Simulation summary

PBEsol+SOC run on tetragonal lanthanum scandium indium oxide (La2Sc2In2O) (I4/mmm) (remark: doubtful: the average over energy may be far from the value at the Fermi level itself, and can even change the other way) finished: average DOS within approximately ±0.2 eV of the Fermi level = 0.671 states/eV per atom
hybrid DFT (HSE06) run on orthorhombic TaMo3 intermetallic (Immm) finished: average DOS within approximately ±0.2 eV of the Fermi level = 0.347 states/eV per atom
HSE12+SOC run on tetragonal V2NbGa2 intermetallic (P4/mbm), uniaxially strained by -2.4% along [110], zero transverse strain finished: average DOS within approximately ±0.2 eV of the Fermi level = 0.322 states/eV per atom
LDA+SOC run on tetragonal CuAl8 intermetallic (I4/mmm) finished: average DOS within approximately ±0.2 eV of the Fermi level = 0.325 states/eV per atom